Simulation summary

PBE+D3 gives a two-dimensional crystal of BiSbSe2Te (remark: doubtful: it includes the strain energy of another functional's geometry) a mixing energy relative to isostructural Bi2Se2Te and Sb2Se2Te sheets of -1.643 meV per atom.